First-principles data

r²SCAN+rVV10 predicts that monoclinic ScTaO₄(010) covered by orthorhombic Ca₂Ge(001) has an ideal work of separation of 1.10 J/m², a shortest distance across the interface of 2.37 Å and an interface dipole Δ of -0.30 eV.
dielectric-dependent hybrid r²SCAN gives AlP (F-43m) a calculated bandgap energy of 2.58 eV. Experiment gives AlP (F-43m) a band gap of 2.43 eV.
r²SCAN+rVV10 gives tetragonal InGaAs₂(100) [zincblende (110)] covered by cubic InAs(110) a work of separation W_sep of 1.48 J/m², a minimum film–substrate interatomic distance of 2.45 Å and an interface dipole Δ of -0.19 eV.
r2SCAN predicts that the crystalline Ti₃WC₄/HfO₂ interface, with 4.5 O/nm² at the interface (remark: a learned potential made the glass; this method failed its lab check) has an eWF of 3.846 eV.